First-principles data

half-Heusler CoNbSb was studied in r2SCAN, where its permittivity at 633 nm (ε1) equals 32 and its permittivity at 633 nm (ε2) equals 10.
Within r2SCAN, GaMg₂Y (P4/mmm) is found to have a permittivity at 633 nm (ε1) of 3.6 and a permittivity at 633 nm (ε2) of 20.
Within r2SCAN, AlAsC₂Nb₄ (P6̄m2) is found to have a permittivity at 633 nm (ε1) of 6.1 and a permittivity at 633 nm (ε2) of 23.
Cu₈SiZn₂ (C2/m) was studied in r2SCAN, where its permittivity at 633 nm (ε1) equals -14 and its permittivity at 633 nm (ε2) equals 5.9.
Ca₂Mg₂Pd₁₅ (R3̄m) was studied in r2SCAN, where its permittivity at 633 nm (ε1) equals -7.9 and its permittivity at 633 nm (ε2) equals 16.
Pd₆SrTi (P4/mmm) was studied in r2SCAN, where its permittivity at 633 nm (ε1) equals -5.6 and its permittivity at 633 nm (ε2) equals 31.
Ru2ZrSi (Cmcm) was studied in r2SCAN, where its permittivity at 633 nm (ε1) equals 13 and its permittivity at 633 nm (ε2) equals 28.
Rh2FeSn (I4/mmm) was studied in r2SCAN, where its permittivity at 633 nm (ε1) equals 10 and its permittivity at 633 nm (ε2) equals 24.
Al₄Ba₂PdPt₃ (P4̄m2) was studied in r2SCAN, where its permittivity at 633 nm (ε1) equals -10 and its permittivity at 633 nm (ε2) equals 13.
AlB₆Cr₂ (P6/mmm) was studied in r2SCAN, where its permittivity at 633 nm (ε1) equals 5.4 and its permittivity at 633 nm (ε2) equals 18.
BaPd₂Se₄Sn (I4̄2m) was studied in r2SCAN+rVV10, where its permittivity at 633 nm (ε1) equals 4.3 and its permittivity at 633 nm (ε2) equals 7.1.
ThCr2Si2-type Co₂NdSi₂ was studied in r2SCAN, where its permittivity at 633 nm (ε1) equals -0.17 and its permittivity at 633 nm (ε2) equals 13.
Ti2NbFe5B2 (P4/mbm) was studied in r2SCAN, where its permittivity at 633 nm (ε1) equals 17 and its permittivity at 633 nm (ε2) equals 40.
Mg₄MnN₈Ta₃ (R3̄m) was studied in r2SCAN, where its permittivity at 633 nm (ε1) equals 5.7 and its permittivity at 633 nm (ε2) equals 2.1.
Within r2SCAN, Au₂Na₂Zn (Immm) is found to have a permittivity at 633 nm (ε1) of -14 and a permittivity at 633 nm (ε2) of 7.0.
SbSnTa₆ (Pm3̄) was studied in r2SCAN, where its permittivity at 633 nm (ε1) equals 4.2 and its permittivity at 633 nm (ε2) equals 27.
Within r2SCAN, NbNi₄ (Imma) is found to have a permittivity at 633 nm (ε1) of 3.3 and a permittivity at 633 nm (ε2) of 47.
AcCd₅ (P6/mmm) was studied in r2SCAN, where its permittivity at 633 nm (ε1) equals -6.0 and its permittivity at 633 nm (ε2) equals 30.
Within r2SCAN, Ca₂Ga₂Si (C2/m) is found to have a permittivity at 633 nm (ε1) of 7.3 and a permittivity at 633 nm (ε2) of 17.
Ag₆GaSr₂Zn (C2/m) was studied in r2SCAN, where its permittivity at 633 nm (ε1) equals -11 and its permittivity at 633 nm (ε2) equals 12.
Ag₂La₃Sn₄ (C2/m) was studied in r2SCAN, where its permittivity at 633 nm (ε1) equals 6.3 and its permittivity at 633 nm (ε2) equals 20.
Within r2SCAN, PtAuGa (Imm2) is found to have a permittivity at 633 nm (ε1) of -5.8 and a permittivity at 633 nm (ε2) of 19.
Within r2SCAN, Mo₁₃W₃ (Amm2) is found to have a permittivity at 633 nm (ε1) of 3.7 and a permittivity at 633 nm (ε2) of 32.
Within r2SCAN, In₂NiSc (Cmcm) is found to have a permittivity at 633 nm (ε1) of -0.12 and a permittivity at 633 nm (ε2) of 18.